First-principles data

r2SCAN+rVV10 predicts that a bilayer with SnO on top of HgI2 has an interfacial binding energy (Eb) of 8.42 meV/Å², an interlayer distance of 3.88 Å and an interfacial dipole shift of -0.0772 eV.
r2SCAN+rVV10 gives a bilayer with Mo0.75W0.25Te2 on top of MoTe2 an interfacial binding energy (Eb) of 17.0 meV/Å², an interlayer distance of 3.89 Å and an interfacial dipole shift of 0.0263 eV.
r2SCAN+rVV10 predicts that a bilayer with YOBr on top of arsenene has an interfacial binding energy (Eb) of 10.5 meV/Å², an interlayer distance of 3.61 Å and an interfacial dipole shift of -0.123 eV.
r2SCAN+rVV10 gives PtTeSe on WSeS an interfacial binding energy (Eb) of 16.1 meV/Å², an interlayer distance of 3.31 Å and an interfacial dipole shift of 0.0537 eV.
r2SCAN+rVV10 predicts that a bilayer with antimonene on top of BiTeCl (remark: unreliable, as it has next to no gap) has an interfacial binding energy (Eb) of 9.83 meV/Å², an interlayer distance of 3.52 Å and an interfacial dipole shift of -0.137 eV.
r2SCAN+rVV10 gives a bilayer with LaOCl on top of ZrS2 an interfacial binding energy (Eb) of 11.7 meV/Å², an interlayer distance of 3.28 Å and an interfacial dipole shift of -0.0889 eV.
r2SCAN+rVV10 gives MgPSe3 on In2Se3-oct an interfacial binding energy (Eb) of 12.2 meV/Å², an interlayer distance of 3.56 Å and an interfacial dipole shift of -0.0903 eV.
r2SCAN+rVV10 predicts that MgPSe3 on GaS has an interfacial binding energy (Eb) of 12.1 meV/Å², an interlayer distance of 3.53 Å and an interfacial dipole shift of -0.0146 eV.
r2SCAN+rVV10 gives HfNBr on PbI2 an interfacial binding energy (Eb) of 10.4 meV/Å², an interlayer distance of 3.62 Å and an interfacial dipole shift of -0.0162 eV.
r2SCAN+rVV10 gives a bilayer with Mo0.25W0.75Se2 on top of MoTe2 an interfacial binding energy (Eb) of 17.2 meV/Å², an interlayer distance of 3.73 Å and an interfacial dipole shift of 0.0187 eV.
r2SCAN+rVV10 predicts that Mo0.75W0.25Te2 on PtSTe has an interfacial binding energy (Eb) of 15.8 meV/Å², an interlayer distance of 3.90 Å and an interfacial dipole shift of -0.0530 eV.
r2SCAN+rVV10 gives a bilayer with SiH on top of MoSi2N4 an interfacial binding energy (Eb) of 11.1 meV/Å², an interlayer distance of 2.61 Å and an interfacial dipole shift of 0.0567 eV.